Relaxed structures from a DFT study of the etch step (*N)2(*NH)SiF + CHF3(g) → (*N)2SiF2 + *NH(CHF2) (CHF3 breaking the Si-N back bond (to *NH)) on amorphous Si3N4 with 4.3 F and 4.3 NH per nm²

They can include metastable forms, forms that only their symmetry keeps from distorting, and reference structures, such as a clean host or a free molecule. Many lattices were held, and may come from another functional. Learned potentials proposed many of the starting structures, and made any amorphous part.

A slab (1 C, 8 F, 19 H, 41 N and 31 Si atoms), relaxed in r2SCAN+rVV10 with the first 39 atoms held:
100
Lattice="10.7284 0 0 0.5929 10.8538 0 0 0 25" pbc="T T F"
H 2.188 4.547 6
H 5.754 2.33 6.18
H 10.494 4.261 6.169
H 3.997 7.335 6.398
H 6.981 8.052 6.418
H 3.483 2.948 6.589
H 6.258 10.457 6.727
H 5.228 4.859 6.786
Si 1.007 4.577 6.898
H 1.956 8.568 7.009
H 10.335 1.802 7.179
N 3.734 6.919 7.282
Si 5.192 1.868 7.478
N 3.711 2.662 7.536
N 8.811 6.255 7.483
H 2.967 10.382 7.474
N 5.474 0.144 7.553
H 8.732 0.884 7.606
H 11.187 8.916 7.608
N 0.959 6.191 7.706
Si 7.428 7.49 7.714
N 8.138 0.096 7.828
Si 4.791 5.75 7.882
Si 2.231 7.385 7.867
N 10.335 8.554 8.019
N 1.193 3.546 8.275
Si 10.277 6.88 8.401
N 3.258 10.443 8.433
Si 10.619 2.415 8.501
N 6.178 6.616 8.522
Si 6.697 0.455 8.707
N 6.376 2.136 8.839
Si 2.889 3.427 8.774
Si 9.291 9.658 8.783
Si 8.696 4.95 8.914
N 7.897 8.588 8.904
N 9.094 3.269 8.985
N 3.942 4.813 9.137
N 2.371 7.853 9.543
Si 2.257 0.788 9.631
N 0.537 1.153 9.567
Si 3.473 9.261 9.645
Si 7.511 3.048 9.771
N 7.231 4.747 9.834
N 9.785 5.95 9.786
N 3.082 2.279 10.016
N 4.97 8.629 10.028
Si 6.625 8.925 10.04
Si 6.415 6.226 10.199
N 7.079 10.537 10.331
N 9.604 10.602 10.306
Si 3.948 5.079 10.817
N 3.35 10.528 10.821
Si 10.499 0.283 10.906
Si 1.993 7.068 11.099
N 7.037 7.578 11.076
N 4.997 6.28 11.216
N 2.353 5.306 11.323
N 7.78 2.758 11.489
Si 10.052 5.79 11.453
Si 8.38 10.366 11.511
N 0.908 9.697 11.624
Si 3.605 2.335 11.682
N 0.406 7.072 11.661
Si 4.688 7.946 11.657
N 4.694 3.75 11.826
N 10.514 4.156 11.845
N 3.016 7.995 12.144
N 4.584 1.2 12.31
N 10.434 1.409 12.252
Si 9.447 2.829 12.266
N 8.94 8.88 12.292
Si 4.275 10.688 12.319
Si 6.44 3.344 12.441
Si 1.429 4.258 12.38
Si 10.605 8.553 12.402
Si 7.924 7.54 12.509
N 2.17 2.727 12.591
N 8.849 6.144 12.592
N 5.211 9.26 12.644
H 6.32 0.773 12.739
H 4.432 4.15 12.744
N 7.262 0.372 12.879
F 6.692 4.838 12.909
Si 2.062 9.335 12.875
Si 1.222 1.401 13.24
H 8.689 5.49 13.344
N 2.806 10.815 13.347
H 5.696 9.204 13.531
F 8.951 3.122 13.76
F 1.412 4.982 13.802
F 6.995 7.513 13.798
F 6.192 2.703 13.854
N 0.806 8.692 13.852
C 7.562 0.187 14.235
F 9.477 10.801 14.423
H 0.903 7.974 14.555
F 0.73 1.836 14.677
F 7.495 9.932 14.77
H 7.263 1.032 14.854

A slab (1 C, 8 F, 19 H, 41 N and 31 Si atoms), relaxed in r2SCAN+rVV10 with the first 39 atoms held:
100
Lattice="10.7284 0 0 0.5929 10.8538 0 0 0 25" pbc="T T F"
H 2.188 4.547 6
H 5.754 2.33 6.18
H 10.494 4.26 6.169
H 3.997 7.335 6.398
H 6.981 8.052 6.418
H 3.483 2.948 6.589
H 6.258 10.457 6.727
H 5.228 4.858 6.786
Si 1.007 4.578 6.898
H 1.956 8.568 7.009
H 10.335 1.802 7.178
N 3.734 6.919 7.282
Si 5.192 1.868 7.478
N 3.711 2.662 7.536
N 8.811 6.255 7.483
H 2.967 10.382 7.474
N 5.474 0.144 7.553
H 8.732 0.884 7.606
H 11.187 8.916 7.608
N 0.959 6.191 7.706
Si 7.428 7.49 7.714
N 8.138 0.096 7.828
Si 4.791 5.75 7.882
Si 2.231 7.385 7.867
N 10.335 8.554 8.019
N 1.193 3.546 8.276
Si 10.277 6.88 8.401
N 3.258 10.443 8.433
Si 10.619 2.415 8.501
N 6.178 6.616 8.522
Si 6.696 0.455 8.708
N 6.376 2.136 8.84
Si 2.89 3.427 8.774
Si 9.291 9.658 8.783
Si 8.696 4.95 8.914
N 7.897 8.588 8.904
N 9.094 3.269 8.985
N 3.942 4.813 9.137
N 2.371 7.853 9.543
N 0.551 1.147 9.547
Si 2.266 0.794 9.611
Si 3.491 9.268 9.648
Si 7.51 3.019 9.81
N 9.79 5.963 9.786
N 7.26 4.732 9.877
N 3.048 2.29 10.004
N 4.988 8.64 10.004
Si 6.643 8.935 10.046
Si 6.41 6.198 10.207
N 9.646 10.567 10.287
N 7.116 10.54 10.374
Si 3.922 5.097 10.81
N 3.462 10.589 10.807
Si 10.529 0.276 10.876
Si 1.998 7.074 11.113
N 6.98 7.587 11.095
N 4.989 6.281 11.219
N 2.322 5.321 11.31
N 7.724 2.482 11.459
Si 10.028 5.77 11.454
Si 8.456 10.359 11.517
Si 3.517 2.427 11.645
Si 4.746 7.965 11.636
N 0.986 9.691 11.562
N 0.41 7.045 11.719
N 4.578 3.784 11.785
N 10.482 4.126 11.816
N 3.063 8.018 12.132
N 4.716 1.382 12.2
N 10.467 1.385 12.227
Si 9.41 2.772 12.236
N 8.986 8.797 12.2
Si 4.423 10.775 12.279
Si 1.387 4.273 12.371
Si 10.664 8.568 12.369
Si 6.137 2.747 12.454
N 8.761 6.057 12.547
Si 7.937 7.506 12.476
N 2.139 2.743 12.608
N 5.286 9.323 12.605
H 4.465 4.251 12.695
Si 2.148 9.391 12.826
F 6.602 4.275 12.913
N 7.77 0.216 13.068
H 8.415 5.313 13.141
H 7.594 1.186 13.236
Si 1.225 1.399 13.23
N 2.325 0.025 13.29
H 5.738 9.253 13.511
F 8.969 3.047 13.737
F 1.368 4.989 13.794
F 7.078 7.61 13.814
N 0.85 8.82 13.823
F 6.286 2.251 13.971
H 8.905 9.527 14.413
C 8.393 10.481 14.352
H 0.935 8.16 14.584
F 0.731 1.761 14.682
F 7.101 10.287 14.831
F 8.372 0.497 15.22
